First-principles data

| formula | space group | case | functional | result |
|---|---|---|---|---|
| Nb4GaC2 | Cmcm | - | DFT-r2SCAN | resistivity at 300 K of a square wire 8 nm wide in r2SCAN, with any correction for spin-orbit coupling 49.7 μΩ cm; Drude lifetime of the electrons at 300 K in r2SCAN, with any correction for spin-orbit coupling 10.2 fs; phonon-limited resistivity at 77 K by Ziman's formula in r2SCAN, with any correction for spin-orbit coupling 5.20 μΩ cm; plasma energy in r2SCAN, with any correction for spin-orbit coupling 3.28 eV; rise of the phonon-limited resistivity with temperature at 300 K in r2SCAN, with any correction for spin-orbit coupling 0.407 % per K; ratio of the highest to the lowest resistivity by direction in r2SCAN, with any correction for spin-orbit coupling 2.16 |
| Zr3ON | C2/m | spin-orbit: if heavy | DFT-r2SCAN | resistivity at 300 K of a square wire 8 nm wide in r2SCAN, with any correction for spin-orbit coupling 77.1 μΩ cm |
| Ti4N5 | I4/m, #87 | - | DFT-r2SCAN | resistivity at 300 K of a square wire 8 nm wide in r2SCAN, with any correction for spin-orbit coupling 79.7 μΩ cm; Drude lifetime of the electrons at 300 K in r2SCAN, with any correction for spin-orbit coupling 5.1 fs; phonon-limited resistivity at 77 K by Ziman's formula in r2SCAN, with any correction for spin-orbit coupling 10.18 μΩ cm; plasma energy in r2SCAN, with any correction for spin-orbit coupling 3.56 eV; rise of the phonon-limited resistivity with temperature at 300 K 0.408 % per K; ratio of the highest to the lowest resistivity by direction in r2SCAN, with any correction for spin-orbit coupling 1.33 |
| Mg2RuGe | P63/mmc | - | DFT-r2SCAN | resistivity at 300 K of a square wire 8 nm wide in r2SCAN, with any correction for spin-orbit coupling 39.9 μΩ cm; Drude lifetime of the electrons at 300 K in r2SCAN, with any correction for spin-orbit coupling 5.2 fs; phonon-limited resistivity at 77 K by Ziman's formula 7.08 μΩ cm; plasma energy in r2SCAN, with any correction for spin-orbit coupling 5.07 eV; rise of the phonon-limited resistivity with temperature at 300 K in r2SCAN, with any correction for spin-orbit coupling 0.351 % per K; ratio of the highest to the lowest resistivity by direction in r2SCAN, with any correction for spin-orbit coupling 1.80 |
| TiSc2N3 | I4/mmm, #139 | - | DFT-r2SCAN | resistivity at 300 K of a square wire 8 nm wide in r2SCAN, with any correction for spin-orbit coupling 25.5 μΩ cm; Drude lifetime of the electrons at 300 K in r2SCAN, with any correction for spin-orbit coupling 10.6 fs; phonon-limited resistivity at 77 K by Ziman's formula 1.50 μΩ cm; plasma energy in r2SCAN, with any correction for spin-orbit coupling 5.00 eV; rise of the phonon-limited resistivity with temperature at 300 K in r2SCAN, with any correction for spin-orbit coupling 0.447 % per K; ratio of the highest to the lowest resistivity by direction in r2SCAN, with any correction for spin-orbit coupling 1.44 |
| NbSmB4 | Cmmm, #65 | spin-orbit: if heavy | DFT-r2SCAN | resistivity at 300 K of a square wire 8 nm wide in r2SCAN, with any correction for spin-orbit coupling 53.7 μΩ cm |
| V2NbC | Cmcm, #63 | - | DFT-r2SCAN | resistivity at 300 K of a square wire 8 nm wide in r2SCAN, with any correction for spin-orbit coupling 31.3 μΩ cm; Drude lifetime of the electrons at 300 K in r2SCAN, with any correction for spin-orbit coupling 18.7 fs; phonon-limited resistivity at 77 K by Ziman's formula in r2SCAN, with any correction for spin-orbit coupling 1.14 μΩ cm; plasma energy in r2SCAN, with any correction for spin-orbit coupling 4.03 eV; rise of the phonon-limited resistivity with temperature at 300 K in r2SCAN, with any correction for spin-orbit coupling 0.429 % per K; ratio of the highest to the lowest resistivity by direction 1.12 |
| GaZn5Rh6 | Cmmm, #65 | - | DFT-r2SCAN | resistivity at 300 K of a square wire 8 nm wide in r2SCAN, with any correction for spin-orbit coupling 14.8 μΩ cm; Drude lifetime of the electrons at 300 K 25.8 fs; phonon-limited resistivity at 77 K by Ziman's formula in r2SCAN, with any correction for spin-orbit coupling 0.70 μΩ cm; plasma energy in r2SCAN 6.71 eV; rise of the phonon-limited resistivity with temperature at 300 K in r2SCAN, with any correction for spin-orbit coupling 0.357 % per K; ratio of the highest to the lowest resistivity by direction in r2SCAN, with any correction for spin-orbit coupling 1.06 |
| La4P3Se | Cmmm | - | DFT-r2SCAN | resistivity at 300 K of a square wire 8 nm wide in r2SCAN, with any correction for spin-orbit coupling 49.8 μΩ cm; Drude lifetime of the electrons at 300 K in r2SCAN, with any correction for spin-orbit coupling 19.2 fs; phonon-limited resistivity at 77 K by Ziman's formula in r2SCAN, with any correction for spin-orbit coupling 3.16 μΩ cm; plasma energy in r2SCAN, with any correction for spin-orbit coupling 3.34 eV; rise of the phonon-limited resistivity with temperature at 300 K in r2SCAN, with any correction for spin-orbit coupling 0.371 % per K; ratio of the highest to the lowest resistivity by direction in r2SCAN, with any correction for spin-orbit coupling 1.08 |
| Mo7Ti | Im-3m, #229 | - | DFT-r2SCAN | resistivity at 300 K of a square wire 8 nm wide in r2SCAN, with any correction for spin-orbit coupling 17.0 μΩ cm; Drude lifetime of the electrons at 300 K in r2SCAN, with any correction for spin-orbit coupling 17.7 fs; phonon-limited resistivity at 77 K by Ziman's formula in r2SCAN, with any correction for spin-orbit coupling 0.57 μΩ cm; plasma energy in r2SCAN, with any correction for spin-orbit coupling 7.02 eV; rise of the phonon-limited resistivity with temperature at 300 K in r2SCAN, with any correction for spin-orbit coupling 0.386 % per K; ratio of the highest to the lowest resistivity by direction in r2SCAN, with any correction for spin-orbit coupling 1.00 |
| ScLiSi2 | Cmcm, #63 | - | DFT-r2SCAN | resistivity at 300 K of a square wire 8 nm wide in r2SCAN, with any correction for spin-orbit coupling 44.2 μΩ cm; Drude lifetime of the electrons at 300 K 22.4 fs; phonon-limited resistivity at 77 K by Ziman's formula in r2SCAN, with any correction for spin-orbit coupling 2.93 μΩ cm; plasma energy in r2SCAN 2.77 eV; rise of the phonon-limited resistivity with temperature at 300 K in r2SCAN, with any correction for spin-orbit coupling 0.396 % per K; ratio of the highest to the lowest resistivity by direction in r2SCAN, with any correction for spin-orbit coupling 3.37 |
| ScBC | P6_3/mmc, #194 | - | DFT-r2SCAN | resistivity at 300 K of a square wire 8 nm wide in r2SCAN, with any correction for spin-orbit coupling 22.0 μΩ cm; Drude lifetime of the electrons at 300 K in r2SCAN, with any correction for spin-orbit coupling 34.5 fs; phonon-limited resistivity at 77 K by Ziman's formula in r2SCAN, with any correction for spin-orbit coupling 0.16 μΩ cm; plasma energy in r2SCAN, with any correction for spin-orbit coupling 4.69 eV; rise of the phonon-limited resistivity with temperature at 300 K in r2SCAN, with any correction for spin-orbit coupling 0.561 % per K; ratio of the highest to the lowest resistivity by direction 1.14 |